First-principles data

1. Pb2Zn3Se3Te2 (space group R3m): r2SCAN conduction-band effective mass 0.61 m_0
2. K3WO3F3 (space group R3): PBEsol conduction-band effective mass 2.66 m_0
3. MgSnPBi (space group I2_12_12_1): r2SCAN (remark: doubtful: the gap is so narrow that the bands may be inverted) conduction-band effective mass 0.05 m_0
4. In5GaAl2O12 (space group P1): LDA conduction-band effective mass 0.22 m_0